First-principles data

At the RPBE//rev-vdW-DF2 level, CH$_3$C overlayer on Mo(321) (1.11 nm² surface supercell) (remark: a forced packing, past saturation) shows an adsorbate formation energy averaged over the layer, 13.5 nm⁻², with chemical potentials set by CH$_4$(g) and H$_2$(g) of 3.31 eV.